Q: What does BEEF-vdW on rev-vdW-DF2 geometries give for an ordered monolayer of the phosphonic acid C8H19O3P (R-PO(OH)2 → RPO3H* + ½ H2, R = octyl) on bare Ni(111) (3.85 molecules per nm², 1 per cell) (remark: not checked against measurements; uncertain by about 0.2 μB)?
A: The spin moment of the ferromagnetic slab after coating minus that before is 0.2 μB per molecule.